Simulation summary

According to r²SCAN, O₂Si [P3₁21] (α-quartz structure, in tension along [10-10], other stresses relaxed) has a Si-O bond length (most elongated bond of this type) under a tensile strain of 40% of 1.803 angstrom, a Si-O bond length (most elongated bond of this type) under a tensile strain of 42.5% of 1.851 angstrom and a Si-O bond length (most elongated bond of this type) under a tensile strain of 43.8% of 1.889 angstrom.